DFT results

compound & space group & case & theory & remark & result \\
\hline
CaTiSb2 & R-3m & Nb substituting for Ti, 1 in 7 & BEEF-vdW & - & D(E) averaged from about 0.4 eV below to about 0.4 eV above E_F 0.534 states/eV per atom \\
orthorhombic SnGe3 & No. 25 & - & PBEsol & - & D(E) averaged from about 0.2 eV below to about 0.2 eV above E_F 0.068 states/eV per atom \\
tetragonal Na2SrCoO4 & No. 82 & - & r²SCAN & - & maximum site-projected spin moment 2.076 μB \\
AuTeSe & P2/c & neutral Au-on-Se antisite, 24-atom cell, from the pure elements & mBEEF & doubtful: it includes the strain energy of another functional's geometry & formation enthalpy 0.38 eV \\
monoclinic LaYb3S6 & No. 11 & - & r²SCAN & doubtful & D(E) averaged from about 0.4 eV below to about 0.4 eV above E_F 3.247 states/eV per atom \\
orthorhombic CuGeO3 & Pmma & sheet, 1 layer & PBEsol+DMFT & not the ground state & largest paramagnetic-state d-shell local moment at long times 0.854 μB; largest equal-time local magnetic moment of any d shell 0.940 μB \\
monoclinic K2CaHfSe4 & No. 10 & Sb atom occupying a Ca lattice site, 1 in 4 & r²SCAN & - & unit-cell edge length a 7.188 angstrom; b 4.060 angstrom; cell length c 7.914 angstrom; average bond length at the dopant site (6 nearest neighbors) 2.859 angstrom; ΔV/V (per-atom volumes) -0.553 % \\
Ir4Ni5 & I4/mmm & neutral Ni vacancy (next to 8 Ir and 4 Ni), 27-atom cell, Ni-rich & PET-OMat-S (machine-learned potential) & - & formation enthalpy 1.32 eV \\
Cr & Im-3m & Pb substituting for Cr, 1 in 32 & r²SCAN+rVV10 & - & D(E) averaged from about 0.4 eV below to about 0.4 eV above E_F 0.664 states/eV per atom \\
rhombohedral Ta3In2Se6(10-11) slab & No. 155 & 5.0 Å film & HSE06 & - & D(E) averaged from about 0.2 eV below to about 0.2 eV above E_F 0.105 states/eV per atom \\
PbSnS2 & Pmmn & (100) surface, 8.2 Å film & TASK & - & EA 2.62 eV \\
hexagonal Ca2HfIr3 & No. 194 & - & r²SCAN & - & unit-cell edge length a 5.709 angstrom; cell length c 8.159 angstrom; density 12.05 g/cc; nearest-neighbor distance averaged over all atoms 2.769 angstrom; minimum interatomic distance 2.682 angstrom \\
tetragonal Mn4Co3Ni(110) slab & No. 123 & 10.0 Å film & r²SCAN & - & E_vac − E_F 4.32 eV \\
K2NaScF6 & - & (100) film, about 12 Å thick, with Cl for the outermost F & HSE06 & - & calculated minimum direct band gap 5.802 eV \\
monoclinic HfTiSe4 & No. 12 & - & rev-vdW-DF2 & - & formation enthalpy -1.23 eV per atom \\
Y2ZnIn & Fm-3m & (110) surface, 7.7 Å film & HSE06 & doubtful & D(E) averaged from about 0.2 eV below to about 0.2 eV above E_F 0.587 states/eV per atom \\